DFT results

| Formula | Symmetry | Functional | Volume [Å³/atom] |
|---|---|---|---|
| hexagonal Tl2SbBr | P-6m2, no. 187 | DFT (LDA) | 38.0 |